DFT results

Task: estimate the rev-vdW-DF2 result for W(110) with adsorbed CNH2.
Answer: shortest bond from adsorbate C to surface W 2.06 Å, shortest bond from adsorbate N to surface W 2.29 Å, C-N bond length within the adsorbate 1.42 Å and N-H bond length within the adsorbate 1.02 Å